Task: estimate the r2SCAN+D3(BJ) result for a neutral In vacancy (site 3 of 6) in a sheet of In₆Ga₂TeSe₇ (32-atom supercell) (remark: doubtful).
Answer: total spin magnetic moment of the cell 0.334 μ_B and highest spin magnetic moment among all atomic sites 0.068 μ_B

Task: estimate the PBEsol result for Sn substituting for In (next to 3 As and 1 P) in In2Ga3PAs4 (Cm) (1 in 6) (remark: doubtful).
Answer: substitutional energy 0.88 eV

Task: estimate the r2SCAN+rVV10 result for Si on the O site in tausonite (strontium titanium oxide) (1 in every 24 substituted).
Answer: substitutional energy 12.01 eV

Q: What does PET-OMat-S (machine-learned potential) give for the (11-20) surface of Ru3Ir3Co (R3m) (6.7 Å film)?
A: The specific surface energy is 2.74 J/m2.

Task: estimate the PET-OMat-S (machine-learned potential) result for NbVSn₂S₆Se₂ (No. 8).
Answer: ΔE_f -0.57 eV atom⁻¹

Task: estimate the r²SCAN result for the (100) surface of LiMgBN2 (I-4m2) (15.1 Å film).
Answer: specific surface energy 0.78 J/m2

Task: estimate the HSE06 result for Ge on the C site (next to 6 Zr) in HfZr₃Al₂C₂ (No. 156) (1 in every 8 substituted).
Answer: D(E) averaged from about 0.4 eV below to about 0.4 eV above E_F 0.294 states/eV per atom

Q: What does PBEsol give for Ge substituting for Sn in TlSn2Br5 (Fmmm) (1 in 8)?
A: The substitutional energy is 0.72 eV.

Q: What does HSE06 give for a neutral Ti vacancy (11-fold site) in Ti₆ZnTe₂ (No. 189) (relative to the pure elements, supercell of 27 atoms) (remark: doubtful: it includes the strain energy of another functional's geometry)?
A: The energy of formation is 1.53 eV.

Q: What does LDA give for HgGeSb₂ (1 1 0) (No. 122) (6.7 Å thick film)?
A: The D(E) averaged from about 0.2 eV below to about 0.2 eV above E_F is 0.243 states/eV per atom.

Task: estimate the r²SCAN result for a neutral S antisite on the Au site in NaAuS₂O₈ (No. 14) (relative to the pure elements, supercell of 48 atoms).
Answer: energy of formation 1.19 eV

Task: estimate the PBEsol result for Ca₃LaInSnGe₄ (No. 6).
Answer: mean atomic volume 24.1 Å³/atom

Task: estimate the HSE06 result for TaNb₉C₅ (No. 156).
Answer: D(E) averaged from about 0.4 eV below to about 0.4 eV above E_F 0.259 states/eV per atom

Task: estimate the r²SCAN result for PtI₂Br (No. 15).
Answer: ρ 6.586 g cm⁻³, mean distance to the closest neighbouring atom 2.566 angstrom, cell length a 6.946 angstrom, lattice parameter b 11.91 angstrom, length of lattice vector c 13.14 angstrom and conventional unit cell angle β 101.3 degrees

Q: What does SevenNet-0 (machine-learned potential) give for Ta on the Ir site in Nb₃Ir (No. 223) (1 in every 8 substituted)?
A: The substitutional energy is 1.21 eV.

Task: estimate the HSE06 result for Sr₂NiPdSe₄ (No. 12).
Answer: theoretical energy band gap 1.00 eV